First-principles data

Crystal	Case	Method	Remark	Result
a-SiO2 in the dried state (surface concentration of free OH: 1.4/nm²) with Si sites that are strained and exposed	reaction RuCp2 → Ru(C5H5)* + C5H5* (opening one of the surface's Si-O bonds; RuCp2 = bis(cyclopentadienyl)ruthenium), slab cell with a surface area of 1.45 nm²	optB88-vdW//r2SCAN+rVV10	not checked against measurements; one patch of a glass that a learned potential made; the slab has a lower form	energy of the adsorbed products relative to the separated reactants -0.22 eV
a-HfO2 (6.7 OH/nm²)	reaction O-H* + Y(MeCp)3 → O-Y(MeCp)2* + MeCpH (Y(MeCp)3 = tris(methylcyclopentadienyl)yttrium), slab cell with a surface area of 1.19 nm²	rev-vdW-DF2//r2SCAN+rVV10	not checked against measurements; one patch of a glass that a learned potential made	energy of the separated products relative to the separated reactants -1.62 eV
clean TiN(100)	reaction SiH3(NSi2H6) → SiH3* + NSi2H6* at a full inhibitor layer of aniline (bound by aniline → C6H6N* + ½ H2; 4.5 per nm²), less one molecule per cell,, slab cell with a surface area of 1.78 nm²	r2SCAN+rVV10	not checked against measurements	energy of the adsorbed products relative to the separated reactants -0.88 eV
Ru(0001) surface covered by a quarter monolayer of oxygen on hcp sites in a (2×2) pattern	reaction Hf(OtBu)4 → C16H35HfO4* + H* (by C-H scission, on the surface's metal atoms; Hf(OtBu)4 = tetrakis(tert-butoxo)hafnium), slab cell with a surface area of 1.76 nm²	r2SCAN+rVV10	not checked against measurements; other bonds change too	energy change from isolated reactants to adsorbed products, surface annealed -2.22 eV